Computed values

* BaMoO4 (space group P21/m): HSE06 enthalpy of formation -2.53 eV atom⁻¹; vs experimental value: BaMoO4 (I41/a): formation enthalpy -370 kcal/mol, or -2.67 eV/atom (298 K)
* SmKSe2 (space group #166), under an applied pressure of 0.5 GPa: CHGNet 0.3.0 (machine-learned potential) lowest zone-center optical phonon frequency (negative if imaginary) 69.54 cm⁻¹
* In2BC2 (space group #139): r2SCAN enthalpy of formation 0.69 eV atom⁻¹
* Ti3MoIr2 (space group Cmmm), -1% biaxial strain in the (001) plane: r2SCAN+SOC density of states within about 0.2 eV of the Fermi energy 0.401 states/eV per atom, strain-induced change in total energy 3.393 meV atom⁻¹, avg. in-plane stress (+ = tension) -3.647 GPa